Calculated properties

With PBEsol ΔSCF on r²SCAN+rVV10 geometries, we obtain for a Si atom (bonded to 2 H, and to O of the surface) of intact adsorbed SiH2 on α-cristobalite SiO2 (101) with a trimethylsiloxy grafting density of 2.4 nm⁻² and a surface OH density of 2.4 nm⁻² (at a coverage of 0.61/nm²) (remark: its lab check passed, but had no case like this; one of several forms of this termination; at best metastable, as a reacted form is lower) a BE(Si 2p3/2) relative to E_vac of the surface prior to adsorption (single-line experimental calibration) of 105.13 eV and a ΔBE(Si 2p3/2) vs. the substrate peak of -2.46 eV.